zincblende gallium monophosphide, silicon replacing gallium next to the phosphorus vacancy, charge -1, spin 1/2, about C1 symmetry, nucleus: Ga with 4 P at 2.35 to 2.37 Å, 4.0 Å from the atom with the most spin by hybrid DFT (HSE06) (remark: a lower, rearranged state exists) => net unpaired spin inside the atomic Voronoi polyhedron 0.024 electrons, l = 0 projected spin population in the atom's PAW sphere 0.007 electrons, p-projected spin magnetization within the atom's PAW sphere 0.012 electrons, N_d↑ − N_d↓ in the atom's PAW sphere 0.004 electrons
interstitially incorporated Sb in amorphous Ta₃₆Si₁₄N₅₀, optimized from starting points in the largest free-volume pockets, avg. over sites by PBEsol on r²SCAN geometries (remark: the same calculation in r2SCAN missed its lab check; a learned potential made the glass; the glass settled further at some sites; an estimate, as the glass settled further at some sites; other atoms move most in some hops; single hops understate the barrier to diffusion) => transition-state solution energy for the easiest hop, relative to bulk antimony 3.30 eV
H atom transfer from adsorbed HCO to the Si-terminated Mo₅Si₃(110) surface, leaving CO* by RPBE//rev-vdW-DF2 => intrinsic activation energy of the surface step, from the adsorbed reactant 0.62 eV
isolated h-BN monolayer, one impact of a neutral 15 eV Ar atom, θ = 0°, impact point 0.1 Å from the uppermost B atom, impact parameter 0.10 Å to a top-level B and 1.38 Å to a top-level N, T_s = 0 K, depth positive below the highest host atom, negative above by r²SCAN molecular dynamics (remark: one trajectory, not a mean) => shortest projectile–atom distance in the 91.5 fs snapshot 3.45 Å, shortest projectile–atom distance in the 121.1 fs snapshot 3.62 Å